crystal, space group, case, theory, result
I-42d CuInSe2(101) on P63/m Si3N4(11-20), -, -, r2SCAN+rVV10 with HSE06 band edges, valence offset (film less substrate) 1.94 eV; conduction offset (film less substrate) -3.10 eV
cubic Dy3Ni6Si2, "Im-3m, no. 229", partner: Cu(111), "a learned potential, on a structure that it relaxed and DFT didn't", "work of adhesion to Cu(111) by a learned potential, on a structure that it relaxed and DFT didn't 2.86 J/m²; wetting ratio with Cu(111) by a learned potential, on a structure that it relaxed and DFT didn't 0.80"
Li3P(0001)/CaWO4(001) stack, -, -, r2SCAN+rVV10, work of separation 0.642 J/m²; shortest distance across 1.87 Å; interface dipole -0.442 eV
LiZnN(110)/trigonal SiO2(01-11) stack, -, -, r2SCAN+rVV10, work of separation 1.98 J/m²; shortest distance across 1.68 Å; interface dipole -0.718 eV